We ran ωB97M-V//ωB97X-D3(BJ) on the gas-phase dissociation VHEt3⁺ (rearranged) → VEt3⁺ (rearranged) + H (remark: not checked against measurements) and found that its energy of dissociation at 0 K is 2.91 eV.